Simulation summary

HfO2 (Pca21), Ta on Hf's site, charge -1, spin 1, about C1 symmetry, nucleus: O with 3 Hf at 2.11 to 2.22 Å and 1 Ta at 2.19 Å, 2.19 Å from the atom with the most spin / DD-PBE0 on HSE06 geometries (remark: the electron may be partly the host's own) / isotropic hyperfine interaction with the oxygen-17 nucleus 0.59 MHz / A_dip(¹⁷O) (A∥ = A_iso + 2A_dip) 2.08 MHz / ¹⁷O C_Q -1.63 MHz / spin density integrated over the atom's Voronoi cell 0.074 electrons
hydroxylated α-cristobalite SiO2(101) (4.9 OH/nm², single silanols), etch step (*O)3SiF + HF(g) + H2O(g) → (*O)2SiF2 + *OH + H2O(g) (HF breaking the Si-O back bond, with H2O as the proton's relay; biaxially strained by -4%), 1.50 nm² surface cell / r2SCAN+rVV10 (remark: not checked against measurements) / co-adsorption energy of the two reactant molecules (negative if bound) -1.31 eV / ΣE(isolated products) − ΣE(isolated reactants) 0.15 eV / E(separated products) − E(separated reactants) at the best site found -0.52 eV / final-state energy relative to the separated reactants (products still adsorbed) -0.26 eV